Calculated properties

Calculations on TiSn3S3Se5 (P3m1) (+1.6% uniaxial strain along [1-100]) with HSE06+D3(BJ) (remark: doubtful: the cells may differ in a second way, such as a distortion that only some of them made, so their differences needn't come from the stated change) yield a calculated lowest direct bandgap of 1.091 eV.
With r2SCAN meta-GGA, we obtain for BiGaO3 (Pmc21) a me* of 0.43 m₀.
Calculations on TiMoP (Pmmn) with DFT (PBEsol) yield a frequency of the lowest Γ-point optical mode (negative values denote imaginary frequencies) of 117.8 cm⁻¹, an electron-phonon coupling parameter of 0.790 and an electron mean free path λ (300 K) of 2.651 nm.
With r2SCAN meta-GGA, we obtain for ZnSe (P6422) a Γ-point frequency of the computational cell's topmost phonon branch of 227.9 cm⁻¹.